Computed values

| crystal | space group | case | method | remark | result |
|---|---|---|---|---|---|
| alpha-quartz SiO2 | P3221 | Sn on Si's site next to Zr on Si's site, in its lowest form at each charge | hybrid DFT (HSE06) | the pair may not be bound; not checked against measurements | relaxation volume in charge state 0 35.8 Å^3; formation energy sensitivity to equibiaxial tensile strain in the (001) plane for the defect with charge 0, ∂E$_{form}$/∂ε -141 meV/%; rate of change of the formation energy with uniaxial-stress tensile strain along [100], q = 0, lowest value over orientations -97 meV/%; strain sensitivity of the defect formation energy under [100] uniaxial tensile stress, signed maximum over orientations (q = 0) -34 meV/% |
| baddeleyite-type hafnia | - | complex of a La atom occupying a Hf lattice site and interstitial H, lowest formation energy configuration for each q | hybrid DFT (HSE06) | not checked against measurements | relaxation volume in charge state 0 14.3 Å^3; formation energy sensitivity to equibiaxial tensile strain in the (001) plane for the defect with charge 0, ∂E$_{form}$/∂ε -299 meV/%; dE_f/dε (uniaxial stress ∥ [100], tensile ε > 0, q = 0) -94 meV/% |
| 4H-silicon carbide | - | complex of a B atom occupying a C lattice site and a Si-on-C antisite, lowest formation energy configuration for each q | DFT (r2SCAN) | not checked against measurements | relaxation volume of the defect with charge -1, electron chemical potential at the VBM 20.9 Å^3; relaxation volume (charge state -1, electron reservoir at the CBM) 20.6 Å^3; biaxial strain coefficient of the formation energy ((001) plane, tensile strain positive) in charge state -1, Fermi energy at the valence-band maximum -498 meV/%; rate of change of the formation energy with uniaxial-stress tensile strain along [100], q = -1, Fermi energy at the valence band edge, lowest value over orientations -203 meV/%; maximum strain derivative of the defect formation energy over orientations, uniaxial tension along [100], charge state -1, Fermi level at the VBM -192 meV/% |
| wurtzite gallium(III) nitride | - | complex of a Cd atom occupying a Ga lattice site and a Cd atom occupying a Ga lattice site, lowest formation energy configuration for each q | DFT (r2SCAN) | the spin is unsure; not checked against measurements | relaxation volume of the defect with charge +1, electron chemical potential at the VBM 16.4 Å^3; relaxation volume (charge state +1, electron reservoir at the CBM) 22.1 Å^3; biaxial strain coefficient of the formation energy ((001) plane, tensile strain positive) in charge state +1, Fermi energy at the valence-band maximum -345 meV/%; rate of change of the formation energy with uniaxial-stress tensile strain along [100], q = +1, Fermi energy at the valence band edge, lowest value over orientations -118 meV/%; maximum strain derivative of the defect formation energy over orientations, uniaxial tension along [100], charge state +1, Fermi level at the VBM -114 meV/% |
| wurtzite AlN | P63mc | Hf on Al's site next to Zr on Al's site, in its lowest form at each charge | DFT (r2SCAN) | not checked against measurements | relaxation volume of the defect with charge -1, electron chemical potential at the VBM 18.7 Å^3; relaxation volume (charge state -1, electron reservoir at the CBM) 12.0 Å^3; biaxial strain coefficient of the formation energy ((001) plane, tensile strain positive) in charge state -1, Fermi energy at the valence-band maximum -645 meV/%; rate of change of the formation energy with uniaxial-stress tensile strain along [100], q = -1, Fermi energy at the valence band edge, lowest value over orientations -258 meV/%; maximum strain derivative of the defect formation energy over orientations, uniaxial tension along [100], charge state -1, Fermi level at the VBM -216 meV/% |